Computed values

r²SCAN predicts that the (100) facet of AgBa2Sr (#62) (8.5 Å film) has an E_surf of 0.4 J/m2.

GGA-PBEsol gives the (11-20) facet of ordered ScSe0.5S0.5 (#194) (9.2 Å film) an E_surf of 1.2 J/m2.